Simulation summary

r2SCAN+U predicts that alpha-NaMnO2 (space group C2/m, monoclinic) (element: Na) has an energy above rivals once emptied of Na of 52 meV per atom.